DFT results

orthorhombic Fe2Ni5Ir (Pbam)
functional: r2SCAN
mean Bader basin volume (Fe): 9.9 Å³
mean Bader basin volume (Ni): 11.0 Å³
mean Bader basin volume (Ir): 16.8 Å³

BaCuPuTe3 (Cmcm)
functional: r²SCAN+rVV10
mean Bader basin volume (Ba): 28.4 Å³
mean Bader basin volume (Cu): 16.6 Å³
mean Bader basin volume (Pu): 22.4 Å³
mean Bader basin volume (Te): 41.1 Å³

YMg5Ag6 (P2/m)
functional: r2SCAN
mean Bader basin volume (Y): 15.9 Å³
mean Bader basin volume (Mg): 6.6 Å³
mean Bader basin volume (Ag): 30.3 Å³

orthorhombic CrCoIr2 (Amm2)
functional: r2SCAN
mean Bader basin volume (Cr): 9.2 Å³
mean Bader basin volume (Co): 10.7 Å³
mean Bader basin volume (Ir): 16.3 Å³

tetragonal Nb2Co (I4/mcm)
functional: r2SCAN
mean Bader basin volume (Nb): 15.9 Å³
mean Bader basin volume (Co): 14.4 Å³

tetragonal ordered SrPt2In0.5Ga1.5 (P-4m2)
functional: r2SCAN
mean Bader basin volume (Sr): 18.1 Å³
mean Bader basin volume (Pt): 26.3 Å³
mean Bader basin volume (In): 19.1 Å³
mean Bader basin volume (Ga): 15.2 Å³

YCuAs2 (I4/mmm)
functional: r2SCAN
mean Bader basin volume (Y): 15.0 Å³
mean Bader basin volume (Cu): 13.0 Å³
mean Bader basin volume (As): 23.5 Å³

monoclinic Mg2Cu2Ge (C2/c)
functional: r2SCAN
mean Bader basin volume (Mg): 6.2 Å³
mean Bader basin volume (Cu): 20.0 Å³
mean Bader basin volume (Ge): 27.0 Å³

GaTaO4 (Cmmm)
functional: r2SCAN
mean Bader basin volume (Ga): 7.1 Å³
mean Bader basin volume (Ta): 8.9 Å³
mean Bader basin volume (O): 12.3 Å³

monoclinic AgPdS4 (P2/c)
functional: r2SCAN
mean Bader basin volume (Ag): 18.6 Å³
mean Bader basin volume (Pd): 18.0 Å³
mean Bader basin volume (S): 20.8 Å³

monoclinic C6H2N3O7Tl (P21/c)
functional: r²SCAN+rVV10
mean Bader basin volume (Tl): 27.4 Å³
mean Bader basin volume (C): 9.0 Å³
mean Bader basin volume (O): 15.2 Å³
mean Bader basin volume (N): 7.2 Å³
mean Bader basin volume (H): 4.7 Å³

tetragonal MgRhAuIn (P4mm)
functional: r2SCAN
mean Bader basin volume (Mg): 5.4 Å³
mean Bader basin volume (Rh): 22.0 Å³
mean Bader basin volume (Au): 24.8 Å³
mean Bader basin volume (In): 16.0 Å³

trigonal Zn7GaAl4 (P-3m1)
functional: r2SCAN
mean Bader basin volume (Zn): 15.9 Å³
mean Bader basin volume (Ga): 16.5 Å³
mean Bader basin volume (Al): 13.6 Å³

KBiHgF6 (P-31c)
functional: r2SCAN
mean Bader basin volume (K): 20.8 Å³
mean Bader basin volume (Bi): 18.4 Å³
mean Bader basin volume (Hg): 19.6 Å³
mean Bader basin volume (F): 18.2 Å³

tetragonal MoRh4Zn3 (P4/mmm)
functional: r2SCAN
mean Bader basin volume (Mo): 12.8 Å³
mean Bader basin volume (Rh): 16.2 Å³
mean Bader basin volume (Zn): 10.7 Å³

C15 YFe2 (Fd-3m)
functional: r2SCAN
mean Bader basin volume (Y): 15.3 Å³
mean Bader basin volume (Fe): 17.3 Å³